HBr-adsorbed Si(100) (θ = 6.8 HBr/nm², clean starting surface: p(2×2), buckled dimers), removal of one surface atom as SiHBr2(g), periodic surface cell, 1.18 nm² in area by r2SCAN+rVV10 (remark: not checked against measurements; a rebuilt layer, which a real surface needn't reach; an upper bound) -> energy required for removal at the least strongly held site found, any ligands being taken from the surface 2.95 eV
initially bare amorphous InGaZnO4, after adsorbing 12.0 HBr per nm², removal of one surface atom as H2O(g), 1.16 nm² cell by HSE06//r2SCAN+rVV10 (remark: not checked against measurements; a rebuilt layer, which a real surface needn't reach; an upper bound; one patch of a glass that a learned potential made) -> energy required for removal at the least strongly held site found, any ligands being taken from the surface 0.58 eV
bare Al(111) following chlorine adsorption, 7.3 × 10¹⁴ cm⁻² Cl added, removal of one surface atom as AlCl(g), periodic surface cell, 0.83 nm² in area by RPBE//r2SCAN+rVV10 (remark: not checked against measurements; a rebuilt layer, which a real surface needn't reach; an upper bound) -> energy required for removal at the least strongly held site found, any ligands being taken from the surface 1.48 eV
initially bare Cu(111), after adsorbing 9.1 F per nm², removal of one surface atom as Cu(g), 0.66 nm² cell by RPBE//r2SCAN+rVV10 (remark: not checked against measurements; an upper bound) -> energy required for removal at the least strongly held site found, any ligands being taken from the surface 3.04 eV